Calculated properties

compound & symmetry & case & theory & remark & result \\
\hline
rhombohedral HfZr$_5$NbN$_7$ & No. 160 & neutral missing Zr atom (site 2 of 5), 42-atom supercell & LDA & - & DOS near E$_F$ (about ±0.4 eV) 0.307 states/eV per atom \\
SrRuZnP & P4/nmm & (100) surface, 11.8 Å film & HSEsol+SOC & - & DOS near E$_F$ (about ±0.2 eV) 0.308 states/eV per atom \\
monoclinic RuPd$_3$Si$_3$Ge & No. 6 & - & optPBE-vdW & - & DOS near E$_F$ (about ±0.4 eV) 0.311 states/eV per atom; RuPd$_3$Ge$_4$–RuPd$_3$Si$_4$ mixing energy (Pm endmembers as reference) 13.53 meV atom⁻¹ \\
(110) cubic Li$_2$MgIn surface & No. 225 & d$_{slab}$ = 9.4 Å & rMS-RPBEl & - & calculated E$_{gap}$ 0.00 eV \\
tetragonal Y$_2$Au$_3$Zn$_4$Al & No. 115 & Ag at the Zn position (site 3 of 3), sublattice concentration 1/16 & TM & doubtful: it includes the strain energy of another functional's geometry & substitution energy 0.61 eV \\
(110) tetragonal BaCa$_3$Se$_4$ surface & No. 123 & d$_{slab}$ = 9.2 Å & HSE06 & - & calculated E$_{gap}$ 2.99 eV \\
tetragonal InGa$_3$P$_2$Sb$_2$ & No. 115 & neutral antisite P on the In sublattice, pure-element reservoirs, 32-atom supercell & PET-OMAD-S (machine-learned potential) & - & formation energy 1.88 eV \\
La2IrPd3Ga4 & P-4m2 & neutral Pd interstitial, 30-atom cell, from the pure elements & PBEsol & - & formation energy 0.65 eV \\